Simulation summary

Q: What does r²SCAN molecular dynamics give for a primary S recoil in MoS2 (2H, bonded to 3 Mo, 150-atom periodic cell, 0 K, lattice optimised with r2SCAN+rVV10, PKA direction about 3° off a bond, pointed at that neighbour, 3° from the closest bond, 47° off the c axis, path 0.1 Å from the Mo atom lying 2.4 Å ahead)?
A: The highest kinetic energy reached by any atom except the primary knock-on atom after a recoil of 6.91 eV is 3.1 eV, the highest kinetic energy reached by any atom except the primary knock-on atom after a recoil of 11.9 eV is 5.9 eV, the highest kinetic energy reached by any atom except the primary knock-on atom after a recoil of 17.2 eV is 9.1 eV, the highest kinetic energy reached by any atom except the primary knock-on atom after a recoil of 20.6 eV is 11.3 eV, the highest kinetic energy reached by any atom except the primary knock-on atom after a recoil of 22.6 eV is 12.6 eV and the highest kinetic energy reached by any atom except the primary knock-on atom after a recoil of 24.8 eV is 14.0 eV.

Task: estimate the r²SCAN molecular dynamics result for a recoiling B atom in BN (F-43m) (bonded to 4 N, 184-atom cell at 0 K, kicked along [0.34 0.92 -1], 49° from pointing at a bonded neighbour, on a line that passes 0.6 Å from the B atom 2.5 Å ahead).
Answer: highest kinetic energy reached by any atom except the primary knock-on atom after a recoil of 27.1 eV 3.3 eV, highest kinetic energy reached by any atom except the primary knock-on atom after a recoil of 29.7 eV 3.8 eV, highest kinetic energy reached by any atom except the primary knock-on atom after a recoil of 35.7 eV 4.6 eV, highest kinetic energy reached by any atom except the primary knock-on atom after a recoil of 42.8 eV 6.1 eV, highest kinetic energy reached by any atom except the primary knock-on atom after a recoil of 51.4 eV 8.0 eV and highest kinetic energy reached by any atom except the primary knock-on atom after a recoil of 61.6 eV 13.8 eV